DFT-r2SCAN predicts that K3CO3F [R-3c, No. 167] has an electrons per atom (filled shells, F 2p) of 5.8 and a band centre from the valence band top (filled shells, F 2p) of -2.88 eV.
DFT-r2SCAN predicts that Ta5Se8 [C2/m] has an electrons per atom (filled shells, Ta 5d) of 3.9, a band centre from the Fermi level (filled shells, Ta 5d) of -3.16 eV, an electrons per atom (filled shells, Se 4p) of 4.4 and a band centre from the Fermi level (filled shells, Se 4p) of -4.05 eV.
DFT-r2SCAN predicts that Ga2Ag3La4 [P-3m1, No. 164] has an electrons per atom (filled shells, Ga 4s) of 1.2, a band centre from the Fermi level (filled shells, Ga 4s) of -5.98 eV, an electrons per atom (filled shells, Ga 4p) of 2.2 and a band centre from the Fermi level (filled shells, Ga 4p) of -1.36 eV.
DFT-r2SCAN predicts that SnSc6Se3S2 [C2/m, No. 12] has an electrons per atom (filled shells, Sc 3d) of 1.9, a band centre from the Fermi level (filled shells, Sc 3d) of -3.08 eV, an electrons per atom (filled shells, Sn 5s) of 1.4, a band centre from the Fermi level (filled shells, Sn 5s) of -7.85 eV, an electrons per atom (filled shells, Sn 5p) of 3.3 and a band centre from the Fermi level (filled shells, Sn 5p) of -2.17 eV.
DFT-r2SCAN predicts that Ru2Ni2La3P4 [P-3m1, No. 164] has an electrons per atom (filled shells, Ru 4d) of 7.4, a band centre from the Fermi level (filled shells, Ru 4d) of -2.69 eV, an electrons per atom (filled shells, P 3p) of 3.6 and a band centre from the Fermi level (filled shells, P 3p) of -3.92 eV.
r²SCAN+rVV10 gives AgPdBa2Sb2 [P-6m2, No. 187] an electrons per atom (filled shells, Sb 5s) of 1.7, a band centre from the Fermi level (filled shells, Sb 5s) of -8.94 eV, an electrons per atom (filled shells, Sb 5p) of 4.4 and a band centre from the Fermi level (filled shells, Sb 5p) of -1.83 eV.
DFT-r2SCAN predicts that Au4Ag5Pd [P4/mmm, No. 123] has an electrons per atom (filled shells, Pd 4d) of 9.5, a band centre from the Fermi level (filled shells, Pd 4d) of -2.04 eV, an electrons per atom (filled shells, Ag 4d) of 9.9, a band centre from the Fermi level (filled shells, Ag 4d) of -4.57 eV, an electrons per atom (filled shells, Au 5d) of 9.8 and a band centre from the Fermi level (filled shells, Au 5d) of -4.34 eV.
DFT-r2SCAN gives ScMg2ZrCu2Au2 [P-4m2] an electrons per atom (filled shells, Sc 3d) of 2.1, a band centre from the Fermi level (filled shells, Sc 3d) of -2.04 eV, an electrons per atom (filled shells, Zr 4d) of 3.5, a band centre from the Fermi level (filled shells, Zr 4d) of -2.25 eV, an electrons per atom (filled shells, Cu 3d) of 9.8 and a band centre from the Fermi level (filled shells, Cu 3d) of -3.00 eV.
DFT-r2SCAN gives Nb2TiZnO8 [P2, No. 3] an electrons per atom (filled shells, Zn 3d) of 9.9, a band centre from the valence band top (filled shells, Zn 3d) of -4.01 eV, an electrons per atom (filled shells, Ti 3d) of 1.9, a band centre from the valence band top (filled shells, Ti 3d) of -3.22 eV, an electrons per atom (filled shells, Nb 4d) of 2.5 and a band centre from the valence band top (filled shells, Nb 4d) of -3.86 eV.
DFT-r2SCAN gives ErH3S3O12-II an electrons per atom (filled shells, O 2p) of 4.9 and a band centre from the valence band top (filled shells, O 2p) of -2.94 eV.
DFT-r2SCAN predicts that BeCdS2 [Pna21, No. 33] has an electrons per atom (filled shells, Cd 4d) of 10, a band centre from the valence band top (filled shells, Cd 4d) of -7.56 eV, an electrons per atom (filled shells, S 3p) of 4.8 and a band centre from the valence band top (filled shells, S 3p) of -2.26 eV.
r²SCAN+rVV10 predicts that Cd3Cs2Te4 [Ibam, No. 72] has an electrons per atom (filled shells, Te 5p) of 5.1 and a band centre from the valence band top (filled shells, Te 5p) of -1.54 eV.
DFT-r2SCAN predicts that Fe3Mg4Ca4H22 [P-43m, No. 215] has an electrons per atom (filled shells, Fe 3d) of 7.3, a band centre from the valence band top (filled shells, Fe 3d) of -0.72 eV, an electrons per atom (filled shells, H 1s) of 1.5 and a band centre from the valence band top (filled shells, H 1s) of -3.58 eV.
r²SCAN+rVV10 gives C13H8ClF2NO [P-1, No. 2] an electrons per atom (filled shells, C 2p) of 2.7, a band centre from the valence band top (filled shells, C 2p) of -5.30 eV, an electrons per atom (filled shells, H 1s) of 0.7, a band centre from the valence band top (filled shells, H 1s) of -6.46 eV, an electrons per atom (filled shells, O 2p) of 4.7 and a band centre from the valence band top (filled shells, O 2p) of -3.52 eV.
DFT-r2SCAN predicts that K3Li2AlF9 [P-3m1] has an electrons per atom (filled shells, K 3p) of 6.0, a band centre from the Fermi level (filled shells, K 3p) of -9.28 eV, an electrons per atom (filled shells, Al 3p) of 0.5, a band centre from the Fermi level (filled shells, Al 3p) of -3.07 eV, an electrons per atom (filled shells, F 2p) of 5.7 and a band centre from the Fermi level (filled shells, F 2p) of -1.59 eV.
DFT-r2SCAN gives Ba5B3O9F [Pnma, No. 62] an electrons per atom (filled shells, F 2p) of 5.8 and a band centre from the valence band top (filled shells, F 2p) of -3.11 eV.
r²SCAN+rVV10 predicts that CuBa2Sb2 [C2/m, No. 12] has an electrons per atom (filled shells, Sb 5p) of 4.5 and a band centre from the Fermi level (filled shells, Sb 5p) of -2.38 eV.
r²SCAN+rVV10 predicts that Ba6PSe2Br3 [C2/m, No. 12] has an electrons per atom (filled shells, Ba 5p) of 5.9, a band centre from the Fermi level (filled shells, Ba 5p) of -14.80 eV, an electrons per atom (filled shells, P 3p) of 5.0, a band centre from the Fermi level (filled shells, P 3p) of -2.32 eV, an electrons per atom (filled shells, Se 4p) of 5.4 and a band centre from the Fermi level (filled shells, Se 4p) of -3.88 eV.
DFT-r2SCAN gives SrGaNbO5 [C2/c] an electrons per atom (filled shells, O 2p) of 5.0 and a band centre from the valence band top (filled shells, O 2p) of -1.88 eV.
DFT-r2SCAN predicts that Ga2RhNi [P4/mmm, No. 123] has an electrons per atom (filled shells, Ga 4p) of 2.2 and a band centre from the Fermi level (filled shells, Ga 4p) of -4.89 eV.
r²SCAN+rVV10 gives Ni2AsS2 [P63/mmc] an electrons per atom (filled shells, S 3p) of 4.5 and a band centre from the Fermi level (filled shells, S 3p) of -3.63 eV.
DFT-r2SCAN gives Zn2Pd2LaCa [P-3m1, No. 164] an electrons per atom (filled shells, La 5d) of 2.3, a band centre from the Fermi level (filled shells, La 5d) of -2.29 eV, an electrons per atom (filled shells, La 4f) of 0.2, a band centre from the Fermi level (filled shells, La 4f) of -2.02 eV, an electrons per atom (filled shells, Pd 4d) of 9.5 and a band centre from the Fermi level (filled shells, Pd 4d) of -3.15 eV.
r²SCAN+rVV10 predicts that IrY10Sb5 [Pmc21, No. 26] has an electrons per atom (filled shells, Sb 5p) of 3.8 and a band centre from the Fermi level (filled shells, Sb 5p) of -3.13 eV.
DFT-r2SCAN predicts that Au2Nb3 [I4/mmm, No. 139] has an electrons per atom (filled shells, Nb 4d) of 4.3, a band centre from the Fermi level (filled shells, Nb 4d) of -2.04 eV, an electrons per atom (filled shells, Au 5d) of 9.5 and a band centre from the Fermi level (filled shells, Au 5d) of -5.36 eV.